Calculated properties

compound  symmetry  method  remark  formation energy per atom [eV per atom]
MgZn6O7  Imm2, #44  TM  doubtful: it includes the strain energy of another functional's geometry  -1.60
ordered Mg0.5Zn0.5Se  P3m1, #156  LAK  -  -1.15
NbPt3  P4/mmm, #123  DFT (PBEsol)  -  -0.45
YScAu4  C2/m, #12  PET-OMat-S (machine-learned potential)  -  -0.85
CuAl2Se3I  Cm  TPSS  doubtful: it includes the strain energy of another functional's geometry  -0.68
KAgSe  P63/mmc, #194  DFT (r2SCAN)  -  -0.82
Pb3CdS2Se2  R3m, #160  hybrid DFT (HSE06)  -  -0.58
CsRb2I3  P-3m1  PET-MAD-S 1.6 (machine-learned potential)  -  -1.87
Pb4HgSSe4  R3m  hybrid DFT (HSE06)  -  -0.38
Sc4Bi3SbSe4  I4mm, #107  SCAN  doubtful: it includes the strain energy of another functional's geometry  -1.16
ordered AuGaS0.5Se1.5  C2, #5  SevenNet-0 (machine-learned potential)  -  -0.36
ordered Hf0.2Ti0.8Se2  P-3m1, #164  N12  doubtful: it includes the strain energy of another functional's geometry  -1.07